hydroxylated monoclinic HfO2(-111), with 2.3 terminal OH and 2.3 bridging OH per nm², surface Hf atom (bonded to 6 O; 1.9 Å below the surface's top heavy atom; one of 6 alike); r²SCAN on r²SCAN+rVV10 geometries; net Bader charge of the hafnium atom in the ground state: 2.62 e; final-state Bader charge of Hf, including the core-hole charge: 2.76 e